Simulation summary

vacuum-separated Hf0.5Zr0.5O2 (111) slab containing 3 cation planes and constructed from the non-centrosymmetric orthorhombic structure (space group Pca2_1), polar axis: c, ordering: alternate Hf and Zr planes, adsorbates: none / r2SCAN on r2SCAN+rVV10 geometries (remark: not checked against measurements) / energy of the crystal that it was cut from relative to the bulk monoclinic (P21/c) phase 54.6 meV per cation / vacuum level at the polarization's positive face minus that at its negative face -0.88 eV
amorphous InGaZnO_x (In/Ga/Zn molar ratio 4/1/1), Zn atom (bonded to 3 O; to 4 O without the defect; 2.27 Å from the defect) at an O vacancy (charge 0; the missing O was bonded to 3 In and 1 Zn; nearest metals In at 1.7 Å, In at 2.1 Å, Zn at 2.3 Å, In at 2.4 Å and Zn at 3.3 Å) / r2SCAN (remark: such values missed their lab check; a learned potential made the glass; it may ionize in a larger cell) / quadrupole coupling C_Q of ⁶⁷Zn 39.4 MHz / field-gradient asymmetry η 0.84